Simulation summary

Sc2Co2Zn in Immm, (100) surface, 5.9 Å film
functional: r²SCAN
mean nearest-neighbour distance: 2.413 Å
film thickness (nucleus to nucleus): 3.882 Å
smallest interatomic separation: 2.168 Å

Ag6Cu5Al in Amm2, neutral Cu vacancy (next to 4 Ag, 2 Al and 6 Cu), 36-atom cell, from the pure elements
functional: HSE
remark: doubtful: it includes the strain energy of another functional's geometry
E_f: 0.8 eV

(010) Sr3Pd2Sn3 surface in C2/m, 4.7 Å film
functional: HSE12s
WF: 3.0 eV

Au7Cd3 in C2/m
functional: GGA-PBEsol
formation energy per atom: -0.1 eV/atom

(100) RbK2NbO4 surface in I-42m, 14.8 Å film
functional: HISS
computed electronic band gap: 5.0 eV

Ag4Al3 in Immm, neutral Ag-site vacancy (V_Ag) (next to 6 Ag and 6 Al), 35-atom cell
functional: r²SCAN
near-Fermi-level density of states (DOS, window half-width ≈ 0.4 eV): 0.273 states/eV per atom

cadmium germanium phosphide chalcopyrite, substitutional Fe impurity at the Cd site (Fe_Cd), 1 in 8
functional: PBEsol+DMFT
maximum dynamically screened moment of a d shell in the paramagnetic state: 3.770 Bohr magnetons
largest instantaneous d-electron local moment: 3.821 Bohr magnetons

(010) PtSeTe surface in P21/m, 7.8 Å film
functional: AM05
WF: 5.0 eV

RuFe2Al3 in P4/mmm, neutral Fe antisite on the Ru site (Fe_Ru), 24-atom cell
functional: r²SCAN
average nearest-neighbor outward relaxation at the defect site: 0.050 Å
maximum host-atom displacement: 0.101 Å

(101) AuGaSe2 surface in P42/m, 13.2 Å film
functional: LDA
EA: 4.1 eV

Sr2HfPbO6 in P21/c
functional: GGA-PBEsol
conduction-band effective mass: 0.50 m0

CsLiTeBr6 in P312
functional: BLYP+D3(BJ)
average volume per atom: 37 Å³/atom